Computed values

rev-vdW-DF2//r2SCAN+rVV10 predicts that tricarbonyl(trimethylenemethane)ruthenium adsorbed on a full inhibitor layer of (dimethylamino)trimethylsilane (bound by SiMe3(NMe2) + H* → SiC3H9* + C2H7N; 2.5 per nm²) on a-HfO$_2$ slab with 6.7 surface OH per nm² (surface cell area 1.19 nm²) (remark: not checked against measurements; one patch of a glass that a learned potential made) has a molecular adsorption energy (negative if bound) of -0.56 eV.

DFT (r2SCAN) predicts that a Ga atom (bonded to 4 O; 3.60 Å from the defect) at an O vacancy (charge +2; the missing O was bonded to 2 In and 1 Zn; nearest metals In at 2.0 Å, In at 2.1 Å, Zn at 2.8 Å, Zn at 3.5 Å and Ga at 3.6 Å) in a-InGaZnO$_4$ (remark: such values missed their lab check; a learned potential made the glass; includes a lasting rearrangement of the glass; the sign means little, as η is near 1) has a C_Q(⁷¹Ga) of 14.2 MHz and a quadrupolar asymmetry parameter η$_Q$ of 0.92.

HSE06-D3//r2SCAN+rVV10 predicts that NF$_3$ on an AlN(0001) slab with NH$_2$ on three out of four top Al atoms and NH$_3$ on the others (associative (non-dissociative) adsorption at 1.00 nm⁻²) (remark: not checked against measurements; the slab has an unscreened polarization field) has an adsorption energy E$_{ads}$ (negative = exothermic) of -0.13 eV.

r2SCAN+rVV10 predicts that the etch step *Zr + *OH + HF(g) → *Zr-F + H2O(g) (HF turning OH into H2O) on hydroxylated monoclinic ZrO2(-111), with 2.3 terminal OH, 2.3 bridging OH and 2.3 H2O per nm² (cell area 1.33 nm²) (remark: not checked against measurements; a better way to the gas may need less; no saddle was found; the barrier from the intact adsorbed state is unknown) has a maximum energy increase from any state to any later state along the reaction path, counting desorption of 1.20 eV.

a mean-field microkinetic model on optB88-vdW//rev-vdW-DF2 (worse than guessing on published processes) gives thermal ALD of Mo on Mo(110) from MoBr4, then CH3CH2I, then H2 (doses: 10 Pa for 2 s then 100 Pa for 10 s then 100 Pa for 10 s, with 5 s purges) (remark: this model missed its lab check; no growth of Mo; that may be false, as this functional puts deposition too far uphill) a net areal density of Mo atoms added per cycle at 200 °C of 0.00 atoms/nm² and a net areal density of Mo atoms added per cycle at 300 °C of 0.00 atoms/nm².

TASK predicts that the oxygen vacancy near the interface between a HfO$_2$/SiO$_2$ stack and Si$_{0.75}$Ge$_{0.25}$(001) strained to the silicon lattice (at a depth of 0.1 Å in a-SiO$_2$ from interface 1, its boundary with the upper Si$_{0.75}$Ge$_{0.25}$(001) surface) (remark: one site in one model; shallow levels aren't counted) has a defect charge q stable over the whole Si$_{0.75}$Ge$_{0.25}$ bandgap of 0.00 e.

optB88-vdW//rev-vdW-DF2 predicts that the conversion of adsorbed Ti(NH$_3$)Cl$_2$ to adsorbed Ti(HCl)(NH$_2$)Cl on the N/Ti-terminated TiN(100) surface (remark: the same calculation in rev-vdW-DF2 missed its lab check) has a transition-state energy relative to the adsorbed reactant of 1.65 eV.

rev-vdW-DF2//r2SCAN+rVV10 predicts that the reaction N(surface) + 3/2 Cl2(g) → 3 Cl(surface) + 1/2 N2(g) on β-Si$_3$N$_4$(10$\bar{1}$0) after N → 3 Cl substitution at 1.5 sites/nm² on the clean surface (1.32 nm² supercell) (remark: not checked against measurements; a rebuilt layer, which a real surface needn't reach) has a mean reaction energy between zero coverage and this coverage of -7.12 eV.

B2GP-PLYP-D3(BJ)//ωB97X-D3(BJ) predicts that the gas-phase dissociative electron attachment e⁻ + Hf(OtBu)2 → Hf(OtBu) + OtBu⁻ (remark: not checked against measurements) has a thermochemical onset at 0 K of 3.67 eV.

scalar-relativistic PBE0 predicts that a single gas-phase pair of neutral Ar and Rh atoms (collision treated classically, repulsive wall only, lowest state found, as a function of relative translational energy) (remark: not checked against measurements) has a transport cross section at 100 eV of 3.84 Å², a transport cross section at 300 eV of 2.38 Å², a transport cross section at 1000 eV of 1.29 Å² and a transport cross section at 3000 eV of 0.628 Å².

r2SCAN+rVV10 predicts that the reaction SiHCl3 → SiCl3* + H* on dried amorphous SiO2, with strained, exposed Si and 1.4 free OH per nm² (1.45 nm² cell) (remark: one patch of a glass that a learned potential made; the slab has a lower form) has a d$_{TS}$(H–Si) of the bond formed in the reaction of 1.78 Å, a d$_{TS}$(Si–O) of the bond formed in the reaction of 2.21 Å, a d$_{TS}$(Si–O) of the bond cleaved in the reaction of 1.77 Å and a lower bound on the magnitude of the imaginary vibrational frequency at the transition state of 139 cm-1.

DFT (r2SCAN) predicts that Th at the Σ3 (112)[1-10] symmetric tilt grain boundary in fcc Ir (one solute atom per 0.72 nm²) (remark: this method missed its lab check) has a ΔE$_{seg}$ for the most stable segregation site, bulk Ir substitutional reference (negative = attractive) of -1.89 eV.